Simulation summary

tetragonal ZnRuTaO6 [#102] by r²SCAN and HSE06 -> largest ωLO among the polar modes 848 1/cm